DFT results

At the BEEF-vdW level, Mg2ZnN2(100) (C2/m, monoclinic) (18.5 Å thin film) shows an EA of 3.8 eV.

At the DFT-PBEsol level, ordered In0.2Ga0.8P(100) (I-4m2, tetragonal) (7.8 Å thin film) shows an EA of 4.2 eV.

According to DFT (LDA), a sheet of SnTe (Pnma) (2 layers) has an EA of 3.9 eV. When SnTe (cubic, Fm-3m) is measured, the electron affinity is 4.5 eV (298 K).

According to DFT-HSE06, KBa2BiO5(010) (Immm, orthorhombic) (12.9 Å thin film) has an EA of 3.2 eV.

At the DFT-r2SCAN level, Fr2ThI6(10-10) (P-3m1, trigonal) (7.3 Å thin film) shows an EA of 2.3 eV.

According to r²SCAN+rVV10, a sheet of AlB2N3 (P63/mcm) (3 layers) has an EA of 1.7 eV.

At the DFT-r2SCAN level, a thin (110)-oriented layer of SrCaSn (~11 Å thick) shows an EA of 2.6 eV.

According to PBEsol+D3(BJ), CsHg2GaTe4(001) (I222, orthorhombic) (18.9 Å thin film) has an EA of 3.9 eV.